Crystal; Space group; System; Theory; Remark; Result
cubic Nb₃Al; Pm3̄n; isolated 1.76 nm thick (100) slab, 13-atomic-layer film, mixed Al–Nb termination at each surface; PBEsol on rescaled r2SCAN geometries; this method missed its lab check on elements' work functions; workfunction ϕ 4.28 eV
cubic BAs; F4̄3m; Hf_B, charge state -1, off-site Hf (interstitial–vacancy-like), free-carrier scattering neglected, defect concentration 1×10²⁰ cm⁻³; HSE06 (partly with r2SCAN force constants) + T-matrix and Boltzmann transport; "the same calculation in r2SCAN missed its lab check on dopants that give free carriers; may not be converged in the phonon mesh; rough, as its electronic state depends on the k-points; rough, as a distortion around the defect is nearly unstable"; "phonon thermal conductivity degradation (T = 300 K) 97 %; thermal resistivity increment ΔW (300 K) 19 m K/kW"
Ge(111), with one H on each top Ge atom; -; etch step (*Ge)GeH2Cl → *GeCl + GeH2(g) (GeH2 leaving), 1.25 nm² cell; RPBE//r2SCAN+rVV10; "r2SCAN+rVV10 missed its lab check on barriers; the products lie above the transition state; the saddle covers only part of the step"; "activation energy 1.60 eV; overall E_a (max. rise from any state to a later one, incl. desorption) 1.64 eV"
bilayer of PtSSe (S-Pt-Se from the bottom) on PtSSe (Se-Pt-S from the bottom) in AcB AcB stacking; -; site letters run upward through the stack, cations lowercase and anions uppercase; DFT (LDA); not checked against measurements; calculated E_gap 0.2 eV
alpha-Al₂O₃; -; C_O-C_O associate, charge 0, spin 1, about C1 symmetry, nucleus: Al with 3 O at 1.77 to 1.83 Å and 2 C at 1.94 to 1.98 Å, 1.94 Å from the atom with the most spin; PBEsol on HSE06 geometries; -; "²⁷Al nuclear quadrupole coupling constant (NQCC) -9.90 MHz; spin density integrated over the atom's Voronoi cell 0.100 electrons"
cubic Rh; Fm3̄m; randomly distributed substitutional Mo on Rh sites, mean over directions with stationary atoms, 5.8 defects for every 100 sites of the host lattice; r2SCAN + Kubo-Greenwood on PBEsol geometries; -; "ρ_0 12.2 micro-ohm cm; ρ_res/c (c = defect concentration) 2.1 μΩ cm per % of sites"
aqueous conversion of [Ce(SO4)(H2O)7]²⁺ (tricapped trigonal prismatic, singlet, ligand bound by 2 sulfuryl O) to [Ce(SO4)(H2O)7]²⁺ (square antiprismatic, singlet, ligand bound by 1 sulfuryl O); -; ligand, in any protonation state: sulfate; PBE0-D3(BJ)/SMD//B3LYP-D4 with no outer waters; not checked against measurements; Gibbs energy change under standard-state conditions at 25 °C -6.5 kJ mol⁻¹
single Ga atom on free-standing monolayer 1H-MoSe₂ with a V_MoSe6 vacancy complex (one Mo and its six Se neighbours missing); -; adsorbed state, relaxed; r2SCAN+rVV10; -; "Ga Bader charge -0.11 e; Hirshfeld atomic spin moment, Ga 0.03 μ_B; spin moment of the whole cell (N↑ − N↓) 1 μ_B; distance of closest approach between Ga and Mo atoms 3.00 Å"